Within r2SCAN and r2SCAN+rVV10, NO3Br (space group #19) (remark: signs depend on the cell's orientation) is found to have an ionic contribution to the Pockels coefficient r41 of 0.00 pm/V, an ionic contribution to the Pockels coefficient r52 of 0.04 pm/V and an ionic contribution to the Pockels coefficient r63 of 0.89 pm/V.
Within r2SCAN meta-GGA, BaAlBO4 (space group #8) (remark: signs depend on the cell's orientation) is found to have an ionic contribution to the Pockels coefficient r62 of -3.62 pm/V, an ionic contribution to the Pockels coefficient r42 of -2.75 pm/V, an ionic contribution to the Pockels coefficient r33 of 2.15 pm/V, an ionic contribution to the Pockels coefficient r11 of 1.48 pm/V, an ionic contribution to the Pockels coefficient r21 of -1.80 pm/V and an ionic contribution to the Pockels coefficient r23 of -1.42 pm/V.
LuGaO3 (space group #185) was studied in r2SCAN meta-GGA (remark: signs depend on the cell's orientation), where its ionic contribution to the Pockels coefficient r33 equals -0.61 pm/V, its ionic contribution to the Pockels coefficient r51 equals 0.31 pm/V and its ionic contribution to the Pockels coefficient r13 equals -0.01 pm/V.
Within r2SCAN meta-GGA, Ag2AlAsS4 (space group P1) (remark: signs depend on the cell's orientation) is found to have an ionic contribution to the Pockels coefficient r22 of 5.46 pm/V, an ionic contribution to the Pockels coefficient r52 of -3.18 pm/V, an ionic contribution to the Pockels coefficient r63 of -3.07 pm/V, an ionic contribution to the Pockels coefficient r41 of -2.16 pm/V, an ionic contribution to the Pockels coefficient r62 of 3.51 pm/V and an ionic contribution to the Pockels coefficient r23 of -3.39 pm/V.
Ga5P3Se3 (space group #25) was studied in r2SCAN meta-GGA (remark: signs depend on the cell's orientation), where its ionic contribution to the Pockels coefficient r51 equals -0.14 pm/V, its ionic contribution to the Pockels coefficient r13 equals -0.15 pm/V, its ionic contribution to the Pockels coefficient r42 equals 0.57 pm/V, its ionic contribution to the Pockels coefficient r23 equals 0.61 pm/V and its ionic contribution to the Pockels coefficient r33 equals 0.20 pm/V.
HfZrO4 (space group #109) was studied in r2SCAN meta-GGA (remark: signs depend on the cell's orientation), where its ionic contribution to the Pockels coefficient r13 equals 0.03 pm/V, its ionic contribution to the Pockels coefficient r51 equals 0.00 pm/V and its ionic contribution to the Pockels coefficient r33 equals -0.02 pm/V.
Within r2SCAN meta-GGA, LaAg2BiO2S2 (space group P4mm) (remark: signs depend on the cell's orientation) is found to have an ionic contribution to the Pockels coefficient r51 of -50.5 pm/V, an ionic contribution to the Pockels coefficient r13 of -1.50 pm/V and an ionic contribution to the Pockels coefficient r33 of 0.73 pm/V.
SrGa2As2O7 (space group #155) was studied in r2SCAN meta-GGA (remark: signs depend on the cell's orientation), where its ionic contribution to the Pockels coefficient r11 equals -0.98 pm/V and its ionic contribution to the Pockels coefficient r41 equals 0.16 pm/V.